amorphous Al2O3 surface with an OH density of 7.2 nm⁻², reaction O-H* + Mo(MeCp)(CO)2(NO) → O-Mo(CO)2(NO)* + MeCpH (Mo(MeCp)(CO)2(NO) = dicarbonyl(methylcyclopentadienyl)(nitrosyl)molybdenum) at a full inhibitor layer of bis(dimethylamino)dimethylsilane (bound by SiMe2(NMe2)2 + H* → SiC4H12N* + C2H7N; 1.8 per nm²), 1.11 nm² supercell by r2SCAN+rVV10 (remark: not checked against measurements; one patch of a glass that a learned potential made; the slab has a lower form) → reaction energy (from the separated reactants to the adsorbed products) 1.46 eV, reaction energy (from the separated reactants to the separated products) 1.06 eV
splitting of CHCCCH* into 2 CHC* on the IrSi(011) slab terminated by Si atoms (axes ordered b < a < c) by rev-vdW-DF2 (remark: the barrier may be too low, as DFT didn't follow the whole path) → C-C distance in the transition state (breaking bond) 2.38 Å, magnitude of the transition state's imaginary frequency (rigid slab) 314 cm-1, net Bader charge on the adsorbate in the transition state -1.66 e, zero-point correction to the forward barrier -0.10 eV
hydroxylated monoclinic HfO2(-111), with 2.3 terminal OH and 2.3 bridging OH per nm², surface O atom (bonded to 3 Hf, and to Hf of the adsorbate; 1.5 Å below the adsorbate-free surface's top heavy atom) beside the adsorbed product of the step O-HfCl3* + H2O → O-HfCl2(OH)* + HCl (earlier: HfCl4 binds at O-H and loses Cl as HCl), coverage 0.76 per nm² by r2SCAN ΔSCF on r2SCAN+rVV10 geometries (remark: its lab check passed, but had no case like this; the product may have lower forms) → core-level O 1s binding energy (from the vacuum level of the adsorbate-free surface, calibrated to one measured line) 535.12 eV, core-level O 1s binding-energy shift (relative to the substrate's own line) -0.08 eV, initial-state part of the O 1s shift (relative to the substrate's own line) -0.15 eV, final-state (screening) part of the O 1s shift (relative to the substrate's own line) 0.07 eV
aqueous-phase deprotonation step [TiF2(OH)2(H2O)2] → [TiF2(OH)3(H2O)]⁻ + H⁺ by ωB97M-V/SMD//B3LYP-D4 with no outer waters and a literature proton hydration energy (remark: this method missed its lab check; the method's mean absolute error on like measurements is 4.1 log units) → pKa at 25 °C 6.3, standard Gibbs energy of reaction at 25 °C 36.1 kJ/mol
gas-phase dissociative electron attachment e⁻ + Pd(allyl)(NH2) → Pd(NH2) + allyl⁻ by ωB97M-V//ωB97X-D3(BJ) (remark: not checked against measurements; unsure, as CCSD(T) disagrees) → thermochemical threshold energy at 0 K 2.02 eV
clean (111) facet of Cu, reaction MeSH → CH3S* + H* (by C-H scission; MeSH = methanethiol), 0.88 nm² supercell by rev-vdW-DF2//r2SCAN+rVV10 (remark: not checked against measurements) → reaction energy (from the separated reactants to the adsorbed products) 0.12 eV
ZrO2 in its polar orthorhombic Pca2₁ form with Ge replacing 12.5% of the cations, the dopants placed on neighbouring sites, relaxed lattice, Zr28Ge4O64 simulation cell by PBEsol (remark: not checked against measurements) → theoretical band gap (counting any defect levels) 3.6 eV
La-doped layered hexagonal Al0.83Sc0.17N (8.33% of cation sites, layers held flat), fully relaxed, single Al36Sc8La4N48 SQS by r2SCAN+rVV10 → mean Bader charge of Al 2.50 e, mean Bader charge of La 1.76 e, mean Bader charge of Sc 1.88 e, mean Bader charge of N -2.33 e